We ran rSCAN on Na3LiCl4 (space group Pm-3m) (remark: doubtful: it includes the strain energy of another functional's geometry) and found that its energy of mixing ΔE_mix (reference states: LiCl and NaCl, both in space group Fm-3m) is 23.96 meV atom⁻¹.

When NaLi3Cl4 (space group Pm-3m) is calculated with rSCAN (remark: doubtful: it includes the strain energy of another functional's geometry), the energy of mixing ΔE_mix (reference states: LiCl and NaCl, both in space group Fm-3m) is 30.72 meV atom⁻¹.

When NaLiCl2 (space group P4/mmm) is calculated with PBE+D4, the energy of mixing ΔE_mix (reference states: LiCl and NaCl, both in space group Fm-3m) is 41.52 meV atom⁻¹.